DFT results

Formula; Symmetry; Case; Theory; Remark; Result
Co2RhNi3Mg6; Immm, no. 71; -1% biaxial strain in the (001) plane; r²SCAN; without LO-TO splitting; highest phonon wavenumber at q = 0 (without LO–TO splitting) 357 cm⁻¹
TlHgRhI6; P312, no. 149; -; PET-MAD-S 1.6 (machine-learned potential); -; bulk modulus B0 14 GPa
SrPd7; Fm-3m, no. 225; -; LDA; -; density of states within about 0.2 eV of the Fermi energy 1.354 states/eV per atom
TaRu5Si4; P4/mmm, no. 123; at 4 GPa; r2SCAN+SOC; -; density of states within about 0.2 eV of the Fermi energy 0.341 states/eV per atom